| compound | system | theory | remark | E_initial w.r.t. isolated dangling bond (q = 0) + H2(g) + hole at the GaSb VB edge [eV] |
|---|---|---|---|---|
| a Ga dangling bond (backed by two Sb and one O) near the interface of Al2O3 on Ga-terminated GaSb(001) | 0.2 Å into the GaSb from interface 1, the upper cation-terminated (001) face of GaSb against Al2O3, total charge +1, reaction: Ga-H + H on an anion → bare Ga + H2 | HISS | one path at one site in one model; the reactants have a lower arrangement; not checked against measurements | -0.45 |